{"formula": "(1 0 0) O₅RuW surface", "sg": "No. 51", "case": "9.6 Å slab", "xc": "DFT-PBEsol", "vacuum work function [eV]": 4.58}